LiO₂Cl (Cmcm), at 2 GPa by DD-r²SCANH => calculated band gap E_g 6.7 eV
NaNCO (R3m) by DFT (LDA) => harmonic mean of the directional hole effective masses 2.318 m0
ordered TiPtGe₀.₅Si₀.₅ (R3m), uniaxial [0001] strain of -1.5% by GW (G₀W₀@r²SCAN) => calculated band gap E_g 1.3 eV
LuZrGe (P4/nmm) by DFT-r2SCAN => theoretical density 8.473 g/cc, mean nearest-neighbour distance 2.942 Å, unit cell dimension a 4.145 Å, lattice parameter c 7.730 Å, average distance from the Lu site to its 5 nearest neighbors 2.982 Å
InGa₆P₅As₂ (R3m), -2.25% strain along [112̄0], no Poisson relaxation by PET-OMat-S (machine-learned potential) (remark: without LO-TO splitting) => highest optical phonon frequency at Γ 369 1/cm
VAuGa (P-62m), on the lattice of VIrGa by DFT-PBEsol => density of states within about 0.2 eV of the Fermi energy 0.991 states/eV per atom, spin polarization around the Fermi energy 20.58 %, largest local spin magnetic moment μ_spin 0.951 μ_B
TiRu (Cmmm) by BLYP => density of states within about 0.4 eV of the Fermi energy 0.890 states/eV per atom
AgAl₄ (C2/m), using the AgZn₄ cell parameters by DFT-r2SCAN => electron-phonon coupling strength λ 0.332, conduction-electron mean free path at room temperature 18.93 nm
InGa₅P₆ (P3m1) by r²SCANh => calculated band gap E_g 1.8 eV
Mg₆S₂Te₃Se (Cm) by B3LYP => calculated band gap E_g 2.9 eV
AlZn₃ (R3̄m), (0001) in-plane biaxial strain of -3% by DFT-r2SCAN => lowest zone-center optical phonon frequency (negative if imaginary) 101.4 1/cm
YNi2GeSb (I4mm) by DFT (LDA) => volume per atom 17 Å³/atom